Computed values

Compound; Space group; Case; Functional; Result
Li2FeSiO4; Pmn21; -; r2SCAN+U; bulk modulus 98 GPa
orthorhombic CdAsP; I212121, No. 24; -; HSE06 hybrid DFT; calculated band gap 1.15 eV
hexagonal Cu3Pt2Tb; P6/mmm, No. 191; (0001) surface; r2SCAN meta-GGA; surface energy 1.69 J/m2
CoGa4; R-3m; (10-11) surface, no spin; r2SCAN meta-GGA; surface energy 0.64 J/m2
cubic AlPtY4; F-43m, No. 216; (221) surface; r2SCAN meta-GGA; surface energy 1.26 J/m2
tilasite (CaMgAsO4F); -; -; HSE06 hybrid DFT; net magnetic moment 0.00 μB/atom
rock-salt TiC; -; -; isotropic Eliashberg theory in r2SCAN; superconducting temperature by isotropic Eliashberg theory in r2SCAN, with any correction for spin-orbit coupling 0.0 K
monoclinic ordered Sr0.25Ca0.75O; C2/m, No. 12; -; r2SCAN+U; "lattice thermal conductivity along a at 300 K by the Boltzmann equation in r2SCAN+U 7.16 W/(m K); lattice thermal conductivity along b at 300 K by the Boltzmann equation in r2SCAN+U 9.70 W/(m K); lattice thermal conductivity along c at 300 K by the Boltzmann equation in r2SCAN+U 6.43 W/(m K); lattice thermal conductivity in its best direction at 300 K by the Boltzmann equation in r2SCAN+U 9.70 W/(m K); free path beyond which half of the heat is carried at 300 K by the Boltzmann equation in r2SCAN+U 31.9 nm; mean lattice thermal conductivity with one isotope of each element at 300 K by the Boltzmann equation in r2SCAN+U 7.80 W/(m K)"
Tl5Sb10As3S22; P1; -; r2SCAN+rVV10; net magnetic moment 0.00 μB/atom
orthorhombic Ta2AlO6; Cmmm, No. 65; (100) surface; r2SCAN meta-GGA; surface energy 0.86 J/m2
cubic Os17Re12; I-43m, No. 217; -; r2SCAN meta-GGA; volume 14.7 Å³/atom
orthorhombic KSi3As3; Pbam, No. 55; -; DD-RSH-CAM with spin-orbit coupling; calculated band gap 2.22 eV